Simulation summary

Within rev-vdW-DF2, a two-dimensional (2D) nanosheet of ordered GaSe0.75S0.25 (Cm, No. 8) (1L) is found to have an average electron effective mass of 0.18 m₀.